Simulation summary

1. rhombohedral Ga7S10 (space group R32), T = 300 K: DFT (r2SCAN) lattice thermal conductivity 5.0 W/(m K), isotopically pure lattice thermal conductivity 5.1 W/(m K), lattice thermal conductivity in 100 nm grains 2.1 W/(m K), lattice thermal diffusivity 3.1 mm²/s, isochoric heat capacity 1.63 MJ/(m³ K), heat capacity weighted anharmonic linewidth percent of frequency 0.90
2. BiScIn2O6 (space group R3), at 300 K: DFT (r2SCAN) lattice thermal conductivity (a) 4.4 W/(m K), lattice thermal conductivity (b) 4.4 W/(m K), lattice thermal conductivity (c) 4.1 W/(m K)
3. trigonal Mg2Ga2SeS4 (space group P-3m1), T = 600 K: r2SCAN+rVV10 lattice thermal conductivity (a) 6.0 W/(m K), lattice thermal conductivity (b) 6.0 W/(m K)
4. rhombohedral Bi (space group R-3m), at 300 K: r2SCAN+rVV10 (remark: metallic, and in good metals electrons carry most of the heat; the lattice part leaves out scattering by electrons, so may be too high) lattice thermal conductivity 3.3 W/(m K), isotopically pure lattice thermal conductivity 3.3 W/(m K), lattice thermal conductivity in 100 nm grains 2.6 W/(m K), lattice thermal diffusivity 2.9 mm²/s, isochoric heat capacity 1.15 MJ/(m³ K), heat capacity weighted anharmonic linewidth percent of frequency 1.3; vs measured: thermal conductivity = 7.87 W/(m K) (300 K)
5. matlockite-type SrBrF, T = 600 K: DFT (r2SCAN) lattice thermal conductivity 1.4 W/(m K), isotopically pure lattice thermal conductivity 1.4 W/(m K), lattice thermal conductivity in 100 nm grains 1.3 W/(m K), lattice thermal diffusivity 0.75 mm²/s, isochoric heat capacity 1.86 MJ/(m³ K), heat capacity weighted anharmonic linewidth percent of frequency 6.6
6. monoclinic Ni3Sn4 (space group C2/m), T = 600 K: DFT (r2SCAN) (remark: metallic, and in good metals electrons carry most of the heat; by r2SCAN, their part is 56 W/(m K) at 300 K; the lattice part leaves out scattering by electrons, so may be too high) lattice thermal conductivity 2.0 W/(m K), isotopically pure lattice thermal conductivity 2.0 W/(m K), lattice thermal conductivity in 100 nm grains 1.6 W/(m K), lattice thermal diffusivity 0.86 mm²/s, isochoric heat capacity 2.31 MJ/(m³ K), heat capacity weighted anharmonic linewidth percent of frequency 4.0
7. orthorhombic Cu2HgSiSe2S2 (space group Fmm2), T = 300 K: DFT (r2SCAN) lattice thermal conductivity (a) 1.3 W/(m K), lattice thermal conductivity (b) 1.4 W/(m K), lattice thermal conductivity (c) 0.82 W/(m K)
8. ZnSnSbP (space group Cc), at 300 K: r2SCAN+rVV10 lattice thermal conductivity (a) 13 W/(m K), lattice thermal conductivity (b) 13 W/(m K), lattice thermal conductivity (c) 14 W/(m K)